Within LDA (VWN), Sn substituting for Al in HfRuCoAl (F-43m) (1 in 8) is found to have a density of states N(E) averaged over approximately E_F ± 0.4 eV of 0.390 states/eV per atom. Within DFT-PBEsol, the point defect In_Sn (site 3 of 5) in tin germanide Sn5Ge9 (#44) (substitution level 1/10) is found to have a density of states N(E) averaged over approximately E_F ± 0.4 eV of 0.161 states/eV per atom.